Calculated properties

Formula, Space group, Functional, Mean distance from Zn to its 14 nearest neighbours [Å]
LiZn7Ag6, Amm2, r2SCAN, 2.883